Simulation summary

formula & symmetry & functional & remark & energy relative to the composition-weighted average of K$_{2}$LiAlH$_{6}$ and Cs$_{2}$LiAlH$_{6}$ in their Fm$\bar{3}$m forms [meV per atom] \\
\hline
AlLiKCsH$_{6}$ & F$\bar{4}$3m & SevenNet-0+D3(BJ) (machine-learned potential) & doubtful: the cell and its end members may not have kept one structure & 13.96 \\